First-principles data

* Ta₂MoO₈ (space group Cmm2, No. 35), at 10 GPa: r2SCAN meta-GGA (remark: doubtful) effective mass of electrons 0.59 m_e